{"compound": "gas-phase dissociative ionization e⁻ + SiCl2(OEt) → SiCl2⁺ + OEt + 2 e⁻", "method": "ωB97M-V//ωB97X-D3(BJ)", "remark": "not checked against measurements; a structure keeps a stray imaginary mode", "thermochemical onset at 0 K [eV]": 12.46}
{"compound": "the gas-phase dissociative ionization e⁻ + SiCl(NMe2) → SiCl + NMe2⁺ + 2 e⁻", "method": "B2GP-PLYP-D3(BJ)//ωB97X-D3(BJ)", "remark": "not checked against measurements; a ground state's spin is unsure; the ion is taken intact, though it has a lower isomer", "thermochemical onset at 0 K [eV]": 12.86}
{"compound": "gas-phase dissociative ionization e⁻ + InH2(NEt2) → InH2⁺ + NEt2 + 2 e⁻", "method": "CCSD(T)//ωB97X-D3(BJ)", "remark": "not checked against measurements", "thermochemical onset at 0 K [eV]": 9.47}
{"compound": "the gas-phase dissociative ionization e⁻ + GeMe3(OH) → GeMe2(OH) + CH3⁺ + 2 e⁻", "method": "ωB97M-V//ωB97X-D3(BJ)", "remark": "not checked against measurements", "thermochemical onset at 0 K [eV]": 13.13}
{"compound": "gas-phase electron-impact dissociative ionization e + IrBr4 → IrBr3⁺ + Br + 2e", "method": "B2GP-PLYP-D3(BJ)//ωB97X-D3(BJ)", "remark": "not checked against measurements; a ground state's spin is unsure", "thermochemical onset at 0 K [eV]": 10.93}
{"compound": "the gas-phase dissociative electron attachment e⁻ + GeH3Ph → GeH3⁻ + Ph", "method": "CCSD(T)//ωB97X-D3(BJ)", "remark": "not checked against measurements", "thermochemical onset at 0 K [eV]": 2.17}
{"compound": "the gas-phase dissociative electron attachment e⁻ + Hf(NMe2)(OMe) → Hf(OMe) + NMe2⁻", "method": "CCSD(T)//ωB97X-D3(BJ)", "remark": "not checked against measurements", "thermochemical onset at 0 K [eV]": 3.45}
{"compound": "gas-phase electron-impact dissociative ionization e + CFBrI → CFI⁺ + Br + 2e", "method": "CCSD(T)//ωB97X-D3(BJ)", "remark": "not checked against measurements", "thermochemical onset at 0 K [eV]": 11.28}
{"compound": "the gas-phase ion-pair formation e⁻ + Rh(EtCp)(CO) → Rh(CO)⁺ + EtCp⁻ + e⁻", "method": "ωB97M-V//ωB97X-D3(BJ)", "remark": "not checked against measurements; a ground state's spin is unsure", "thermochemical onset at 0 K [eV]": 8.88}
{"compound": "gas-phase electron-impact dissociative ionization TiH2 + e⁻ → H⁺ + TiH + 2e⁻", "method": "ωB97M-V//ωB97X-D3(BJ)", "remark": "not checked against measurements", "thermochemical onset at 0 K [eV]": 16.20}
{"compound": "the gas-phase dissociative electron attachment e⁻ + AlMe2(SiH3) → AlMe2⁻ + SiH3", "method": "CCSD(T)//ωB97X-D3(BJ)", "remark": "not checked against measurements", "thermochemical onset at 0 K [eV]": 2.06}
{"compound": "dissociative electron attachment to gas-phase MnO2Cl yielding MnOCl⁻ + O", "method": "ωB97M-V//ωB97X-D3(BJ)", "remark": "not checked against measurements; unsure, as CCSD(T) disagrees; a ground state's spin is unsure", "thermochemical onset at 0 K [eV]": 0.51}